Simulation summary

According to PBEsol, a neutral O interstitial in Zr3TiO8 (I-42m) (24-atom cell) has a maximum host-atom displacement Δr$_{max}$ of 0.688 Å.
At the PBEsol level, a neutral Te self-interstitial in Cd$_{2}$SeTe (P-4m2) (32-atom supercell) shows a maximum host-atom displacement Δr$_{max}$ of 1.439 Å.
According to r2SCAN, a neutral H interstitial in Cr (Im-3m) (32-atom cell) has a maximum host-atom displacement Δr$_{max}$ of 0.090 Å.
At the r2SCAN level, a neutral H interstitial in rock-salt HfC (Fm-3m) (32-atom supercell) shows a maximum host-atom displacement Δr$_{max}$ of 0.084 Å.
At the PBE+D3(BJ) level, a neutral In self-interstitial in InGaSe$_{2}$ (R3m) (-1.6% biaxial epitaxial strain on (0001) (ordered-phase indexing), 28-atom simulation cell) shows a maximum host-atom displacement Δr$_{max}$ of 0.319 Å.
At the PBEsol level, a neutral Al self-interstitial in AuGaAl (R-3m) (24-atom supercell) shows a maximum host-atom displacement Δr$_{max}$ of 2.584 Å.
According to r2SCAN, a neutral O interstitial in MgCdS$_{2}$ (R-3m) (28-atom supercell) has a maximum host-atom displacement Δr$_{max}$ of 0.693 Å.
According to PBE, a neutral Ga self-interstitial in Ga$_{2}$S$_{2}$Te (I4$_{1}$md) (30-atom supercell) has a maximum host-atom displacement Δr$_{max}$ of 0.643 Å.
According to PBEsol, a neutral Li interstitial in GeSiN$_{2}$O (P2$_{1}$) (30-atom supercell) has a maximum host-atom displacement Δr$_{max}$ of 0.289 Å.
According to PBE, a neutral Pt self-interstitial in Pt$_{5}$ZnP (P4/mmm) (28-atom supercell) has a maximum host-atom displacement Δr$_{max}$ of 1.671 Å.
At the PBE level, a neutral Ca interstitial in CaBe2Ge2 (P4/nmm) (30-atom cell) shows a maximum host-atom displacement Δr$_{max}$ of 1.328 Å.
At the PBEsol level, a neutral N interstitial in β-Si3N4 (P63/m) (28-atom cell) shows a maximum host-atom displacement Δr$_{max}$ of 0.229 Å.
At the PBE level, a neutral O monovacancy (site 3 of 4) in Bi$_{2}$TiWO$_{8}$ (C2) (24-atom supercell) shows a maximum host-atom displacement Δr$_{max}$ of 0.604 Å.
At the PBEsol level, a neutral O vacancy in NaCuO (I4/mmm) (36-atom cell) shows a maximum host-atom displacement Δr$_{max}$ of 0.157 Å.
According to PBE, a neutral O self-interstitial in α-TeO$_{2}$ (24-atom supercell) has a maximum host-atom displacement Δr$_{max}$ of 0.331 Å.
At the PBE level, a neutral B interstitial in HfTi$_{2}$N$_{3}$ (P-3m1) (24-atom supercell) shows a maximum host-atom displacement Δr$_{max}$ of 0.459 Å.